Calculated properties

KBa₂Au₄ [I4̄2d], (103) slab / r²SCAN / γ_surf: 0.43 J/m²
CaY3CuAu3Si4 [Cmcm], (101) surface / r²SCAN / γ_surf: 1.16 J/m²
Re₃B₄ [P6₃/mmc], (202̄1) slab / r²SCAN / γ_surf: 3.14 J/m²
beta′-molybdenum trioxide, (101̄) slab / r²SCAN+U (remark: perhaps lowered by a distortion) / γ_surf: 0.50 J/m²
Ba15Sr8EuAs16 [P1], (01-1) surface / r²SCAN / γ_surf: 0.49 J/m²
Mg2CdSb2 [Ibca], (110) surface / r²SCAN / γ_surf: 0.46 J/m²
ordered Ge₀.₂₅Si₀.₇₅ [P3̄m1], (011̄1) slab / r²SCAN / γ_surf: 1.31 J/m²
ordered Mg₀.₂Hg₀.₈S [I4̄m2], (001) slab / r²SCAN+rVV10 (remark: may be polar) / γ_surf: 1.49 J/m²
Mg₈Hg₄Ti₈O₁₁ [R3̄m], (0001) slab / r²SCAN / γ_surf: 0.21 J/m²
CaTiTeO6 [P312], (10-11) surface / r²SCAN (remark: may be polar) / γ_surf: 1.04 J/m²
Li2RuAl [F-43m], (331) surface / r²SCAN / γ_surf: 1.29 J/m²
Ba₂AgP [R3̄m], (101̄7) slab / r²SCAN / γ_surf: 0.37 J/m²
WMoTeSe₃ [P3m1], (101̄3) slab / r²SCAN (remark: may be polar) / γ_surf: 0.82 J/m²
Cu₆Ga₂Al [P6̄2m], (101̄1) slab / PBEsol / γ_surf: 1.23 J/m²
SrIr₂As₂ [I4/mmm], (116) slab / r²SCAN / γ_surf: 0.76 J/m²
Mo3GaSi5 [C2], (201) surface / r²SCAN / γ_surf: 2.07 J/m²
Hf₄C₃N [Pm3̄m], (100) slab / r²SCAN / γ_surf: 1.79 J/m²
Zr₃Ta₂Ga₃C [P6₃/mcm], (101̄0) slab / PBEsol / γ_surf: 2.05 J/m²
MnFeAl₃Si [Amm2], (010) slab / r²SCAN / γ_surf: 1.58 J/m²
Mn3CoSi4 [R3], (2-1-13) surface / r²SCAN / γ_surf: 1.94 J/m²
Cs₂La₄Y₂Ge₅Se₇ [P1], (001) slab / r²SCAN / γ_surf: 0.21 J/m²
HfTa₂Fe₂CuInSb₂ [Imm2], (110) slab, spin-paired calculation / r²SCAN / γ_surf: 2.14 J/m²
Hf₃Ge [P4₂/n], (210) slab / r²SCAN / γ_surf: 2.02 J/m²
CdV₇F₁₆ [Immm], (100) slab / r²SCAN+U / γ_surf: 0.73 J/m²